DFT results

When hexagonal In$_{2}$SeS (P6$_{3}$mc, no. 186) (pressure: 1 GPa) is calculated with PBE+D3(BJ), the volume is 27.0 Å³ per atom.